Simulation summary

AgCu2F8 (P21/c)
functional: HSE
theoretical direct band gap: 2.59 eV

CdMnPa2O8 (C2)
functional: HSE
theoretical direct band gap: 3.12 eV
theoretical band gap with SOC: 3.00 eV

CrAuGeS3 (Cmcm)
functional: r²SCAN
theoretical direct band gap: 0.61 eV
theoretical band gap with SOC: 0.23 eV

Ga5CuSe8 (P-42m)
functional: HSE
theoretical direct band gap: 1.57 eV
theoretical band gap with SOC: 1.46 eV

cubic elpasolite HoNaRb2F6
functional: HSE
remark: 4f levels left out
theoretical direct band gap: 8.85 eV

TiMnS3 (R-3)
functional: HSE
theoretical direct band gap: 1.54 eV

ZrLiNaSe3 (P2_1/m)
functional: r²SCAN
theoretical direct band gap: 1.50 eV

Mn4O7 (P-1)
functional: HSE
theoretical direct band gap: 1.20 eV